potassium pentaselenide [No. 12] / MGGAC / theoretical smallest direct gap: 1.888 eV
anti-La2O3-type magnesium nitride / BLYP / hole mass (harmonic mean over directions): 0.425 m_e
Pb2HgO2Cl2 [C2/m], +1.2% biaxial strain in the (010) plane / r²SCAN+rVV10 / theoretical band gap: 2.58 eV
ZrTi2WC4 [No. 12] / GGA-PBEsol / formation energy: -0.71 eV per atom
WMn2Ge [No. 123] / WC / volume: 12.5 Å³ per atom
In3GaS4 [No. 156] / r²SCAN+D4 / theoretical band gap: 1.29 eV
WCr4 [No. 87] / GGA-PBEsol / volume: 12.2 Å³ per atom
lead carbonate [No. 59] / HSE06+BSE / binding energy of the lowest direct exciton: 0.787 eV / energy of the lowest bright exciton: 4.493 eV / refractive index at 589 nm with excitons: 2.175 [measured: PbCO3 (cerussite, Pnma): refractive index 2.08 (at 589 nm, single listed value)]
Y6Al2CN [P4/mmm] / HSE / theoretical band gap: 0.00 eV
Cd5HgS3TeSe2 [No. 8], under biaxial strain of -0.8% in the (001) plane / GGA-PBEsol (remark: doubtful: the gap is so narrow that the bands may be crossed or inverted) / theoretical smallest direct gap: 0.137 eV
BaNiPdP4 [No. 119], -1.5% strain applied along the [100] axis / r²SCAN / volume: 18.7 Å³ per atom
LaPtSbO6 [No. 162] / GGA-PBEsol / volume: 14.0 Å³ per atom
Fe6Mg2SnPb3 [No. 44], at 9 GPa / HSE / density of states within about 0.4 eV of the Fermi level: 0.389 states/eV per atom / spin polarisation near the Fermi level: -32.13 % / largest spin moment on one atom: 2.861 μB
C8H26Al2N4 [P-1], at 1.5 GPa / DSH / theoretical smallest direct gap: 7.158 eV
L12 CoPt3, -1.5% strain applied along the [110] axis / r²SCAN / density of states within about 0.2 eV of the Fermi level: 0.771 states/eV per atom / mean Fermi velocity: 4.225 10⁵ m/s / spin polarisation near the Fermi level: -12.32 % / largest spin moment on one atom: 2.272 μB / energy relative to the unstrained cell: -64.06 meV/atom / uniaxial stress, positive in tension: -4.832 GPa [measured: unstrained CoPt3 (L1_2 ordered, Pm-3m): ordered moment 1.64 μB (for Co, bulk, chemically ordered, polarized neutron scattering)]
Co3Al2 [No. 166] / MS0 / net magnetic moment: 0.60 μB per atom
Mn6InGa3Al2 [No. 8] / GGA-PBEsol / volume: 13.4 Å³ per atom
Ge2TeSe6 [No. 162] / HSE06+D3(BJ) (remark: doubtful: it includes the strain energy of another functional's geometry) / formation energy: -0.09 eV per atom
Ta8CP3 [No. 89] / SevenNet-l3i5 (machine-learned potential) / bulk modulus: 226 GPa
MgMn2Hg2Te5 [No. 8] / HSE / net magnetic moment: 1.00 μB per atom
Mo2TiS2Se4 [P-3m1] / rev-vdW-DF2 / density of states within about 0.2 eV of the Fermi level: 0.368 states/eV per atom
RbInI4O12 [No. 5] / r²SCAN (remark: doubtful) / hole mass (harmonic mean over directions): 3.020 m_e
Ni5Si [No. 189] / mBEEF / formation energy: -0.25 eV per atom
LiGe2P3 [No. 9] / PET-MAD-S 1.6 (machine-learned potential) (remark: without LO-TO splitting) / highest zone-center phonon frequency: 464 cm⁻¹
Sc2Pd2Pb [No. 127], +3% biaxial strain in (110), no Poisson relaxation / GGA-PBEsol / density of states within about 0.2 eV of the Fermi level: 0.562 states/eV per atom / energy relative to the unstrained cell: 22.91 meV/atom / mean in-plane stress, positive in tension: 5.926 GPa
K2LiGaF6 [Fm-3m], at 2.5 GPa / GLLB-SC (remark: doubtful) / hole mass (harmonic mean over directions): 1.638 m_e
ZrMnRh2 [No. 123] / r²SCAN (remark: doubtful: it includes the strain energy of another functional's geometry) / formation energy: -0.76 eV per atom
neptunium trifluoride [No. 194] / GGA-PBEsol / formation energy: -3.28 eV per atom
Sn6H16O4P2 [No. 2] / HSE06+D3 / volume: 16.3 Å³ per atom
Zn4S3Te [No. 160], at 2 GPa / GGA-PBEsol / theoretical smallest direct gap: 0.231 eV
MoReIrGe [F-43m], on the lattice of MoMnIrGe / r²SCAN / mean distance to the nearest neighbour: 2.633 Å / mean distance from the Re site to its 8 nearest neighbours: 2.633 Å
Zn6SSe2Te3 [No. 25] / Stillinger-Weber (force field) / lowest optical phonon at the zone centre (negative if imaginary): 53.08 cm⁻¹